Simulation summary

Compound & Case & Theory & Remark & M$_{tot}$ per dopant [Bohr magnetons] & Magnetisation projected onto the In atom [Bohr magnetons] & Magnetic moment on the neighbours of In [Bohr magnetons] \\
\hline
heavily In-doped 4H-SiC (P6_3mc) with 6.25% substitution on the Si sublattice (3.0×10²¹ cm⁻³) & periodically repeated neutral dopants, h site coordinated by 4 C, r2SCAN lattice constants of the pristine host, site symmetry 3m, no SOC & TASK on r2SCAN geometries & not checked against measurements; another form is close in energy, and other methods may prefer it; its carriers are neither clearly free nor bound & 0.57 & 0.07 & 0.30 \\